Simulation summary

Al16GeAs15 (I-43m) / r2SCAN / shear modulus G 35 GPa / elastic modulus (E) 90 GPa